First-principles data

DFT-r2SCAN gives Na2 Pu1 S4 Y1 (P2/m, No. 10) a sizes of spin moments (with spin-orbit coupling, Pu) of 4.53 μB and a net spin moment (with spin-orbit coupling) of 4.85 μB per formula unit. DFT-r2SCAN predicts that Sc2TiO5 (Pnma) has an electrons per atom (filled shells, Sc 3d) of 1.1, a band centre from the valence band top (filled shells, Sc 3d) of -2.41 eV, an electrons per atom (filled shells, Ti 3d) of 2.0, a band centre from the valence band top (filled shells, Ti 3d) of -3.05 eV, an electrons per atom (filled shells, O 2p) of 4.9 and a band centre from the valence band top (filled shells, O 2p) of -2.02 eV. DFT-r2SCAN gives VFe6Sn (P4/mmm) an interband ε2 (3 eV) of 17 and an interband ε2 (5 eV) of 7.1. DFT-r2SCAN predicts that silver(II) sulfate (AgSO₄) (I4̄, No. 82) has an elastic constant (C16) of -13.8 GPa. DFT-r2SCAN predicts that Co3 Fe1 Ni8 (P3̄1m, No. 162) has a log moment slope with log volume of 0.51 and a hydrostatic bulk modulus of 218 GPa. DFT-r2SCAN predicts that W2Ru5Ir (Amm2) has a nearest neighbours (Ru–Ru) of 2.67 Å, a nearest neighbours (W–Ru) of 2.68 Å and a nearest neighbours (Ru–Ir) of 2.69 Å. r²SCAN+rVV10 predicts that tin monosulfide (SnS) (Cmcm, No. 63) (remark: elastically unstable) has a density of 4.17 g/cm³. Measurements on SnS (Pnma) find a density of 5.08 g/cm³ (288 to 298 K). DFT-r2SCAN gives Al2 Li1 Pd1 (Fm3̄m, No. 225) a bulk modulus of 115 GPa. DFT-r2SCAN predicts that Ca2 H6 Ni1 (Fm3̄m, No. 225) has a volume of 9.5 Å³ per atom. DFT-r2SCAN predicts that Al1 As2 Na1 O7 (P2₁/c, No. 14) has an elastic constant (C44) of 65.9 GPa, an elastic constant (C55) of 45.2 GPa, an elastic constant (C66) of 49.7 GPa, an elastic constant (C15) of 15.5 GPa, an elastic constant (C25) of 16.7 GPa and an elastic constant (C35) of 14.0 GPa. r²SCAN+rVV10 gives Br8 Ga2 K1 Na1 (R3̄, No. 148) a field gradient Vzz (K) of -0.29 ×10²¹ V/m², a field gradient's asymmetry (K) of 0.00, a quadrupole coupling size (K) of 0.424 MHz, a highest NQR line (K) of 0.212 MHz, a field gradient Vzz (Na) of -0.086 ×10²¹ V/m² and a field gradient's asymmetry (Na) of 0.00. r²SCAN+rVV10 gives Ba2 In1 S5 Sb1 (Cmc2₁, No. 36) a mean Bader charge (Ba) of 1.50 e, a mean Bader charge (In) of 1.30 e, a mean Bader charge (Sb) of 1.25 e and a mean Bader charge (S) of -1.11 e. r²SCAN+rVV10 predicts that Ba1 Cl5 Sm1 (C2/c, No. 15) has an electron mass (at 3° from the normal to the bc plane) of 1.4 m_e, an electron mass (at 3° from c) of 1.8 m_e and an electron mass (along b) of 1.9 m_e. DFT-r2SCAN predicts that Nb1 Ru3 Ta2 (P4/mmm, No. 123) has a quadrupole coupling size (Nb) of 12.3 MHz and a highest NQR line (Nb) of 2.05 MHz. r²SCAN+U predicts that O9 Pa3 Pu2 (I4̄m2, No. 119) has a nearest neighbours (Pa–O) of 2.26 Å and a nearest neighbours (Pu–O) of 2.38 Å. DFT-r2SCAN predicts that In1 Ir1 Tb4 (F4̄3m, No. 216) has a field gradient Vzz (In) of 10.8 ×10²¹ V/m², a field gradient's asymmetry (In) of 0.00, a quadrupole coupling size (In) of 202 MHz and a highest NQR line (In) of 33.6 MHz.